Computed values

triclinic C$_{9}$H$_{7}$N$_{5}$ (space group P$\bar{1}$) by r²SCAN+rVV10 shifted to the HSE06 gap => optical absorption edge at 1 μm⁻¹ (direct transitions only) 4.66 eV, calculated absorption threshold measured from the band-gap energy 0.01 eV, optical absorption edge at 10 μm⁻¹ (direct transitions only) 4.72 eV, linear absorption coefficient (direct transitions, 589 nm) 0.00 per μm, ideal solar cell efficiency for a 0.5 μm thick absorber with direct absorption only 0.0 %
monoclinic Bi$_{2}$Te$_{2}$S (space group P2$_{1}$/m) by r²SCAN+rVV10 => electron density-of-states effective mass 0.94 m₀, N$_{C}$ (300 K) 2.3e+19 cm^-3, energy separation to the next conduction band 0.00 eV, valence-band hole effective mass 0.88 m₀, DOS effective mass m*$_{DOS}$ (holes) 1.6 m₀, effective density of states in the valence band at 300 K 5.3e+19 cm^-3
tetragonal Ba$_{2}$Ag$_{4}$Sb$_{3}$As (space group P$\bar{4}$m2) by r²SCAN+rVV10 => zz component of the Ba electric-field-gradient tensor in its principal axis system 1.85 ×10²¹ V/m², EFG asymmetry (Ba) 0.27, Ba quadrupolar coupling constant C$_{Q}$ (absolute value) 10.5 MHz, highest Ba NQR frequency 5.33 MHz, zz component of the As electric-field-gradient tensor in its principal axis system -20.9 ×10²¹ V/m², EFG asymmetry (As) 0.00
tetragonal RhPt$_{2}$Zn$_{3}$ (space group P4/mmm) by r2SCAN => worst-axis ρ$_{0λ}$ 21.5 ×10⁻¹⁶ Ω m²
orthorhombic Ag$_{7}$O$_{8}$(NO$_{3}$) (space group Fmm2) by r2SCAN => density of states at the Fermi level 0.40 per eV per atom
monoclinic Ba$_{2}$GaSb$_{2}$ (space group C2/m) by r²SCAN+rVV10 => ⟨V$_{Bader}$⟩(Ba) 29.8 Å³, ⟨V$_{Bader}$⟩(Ga) 24.9 Å³, ⟨V$_{Bader}$⟩(Sb) 44.7 Å³
orthorhombic SrZn$_{5}$ (space group Pnma) by r2SCAN => number of 3d electrons per zinc atom in filled states 10, normalized first moment of the occupied Zn 3d projected density of states about E$_{F}$ -7.51 eV
tetragonal YFe$_{2}$Co$_{2}$ (space group I4/mmm) by r²SCAN+SOC => net spin magnetization 1.19 T
monoclinic La$_{6}$N$_{5}$F (space group C2/m) by HSE06 => calculated band gap E$_{g}$ 0.0 eV
rhombohedral Tl$_{8}$NpSe$_{6}$ (space group R$\bar{3}$) by r²SCAN+rVV10 => total magnetic moment per atom 0.0 μB per atom
tetragonal Nb$_{2}$Mn (space group I4/mmm) by r2SCAN => ⟨V$_{Bader}$⟩(Nb) 16.0 Å³, ⟨V$_{Bader}$⟩(Mn) 14.8 Å³
monoclinic PdBr$_{2}$ (space group C2/c) by r²SCAN+rVV10 => elastic stiffness constant C$_{46}$ -0.1 GPa